DFT results

Calculations on the N_i–Al_Ga complex in wurtzite GaN (charge +1, Cs symmetry, local vibrational mode: the 4th highest of 6, shared by the defect's Al and N, in a phonon gap) with r2SCAN yield a share of the mode's kinetic energy (on the defect's N) of 0.32, a share of the mode's kinetic energy (on an N 1.27 Å from the defect's N) of 0.27, a share of the mode's kinetic energy (on the defect's Al) of 0.20, a share of the mode's kinetic energy (on a Ga 1.97 Å from the defect's N) of 0.08 and an angle of the motion from the c axis (for the defect's N) of 80 degrees.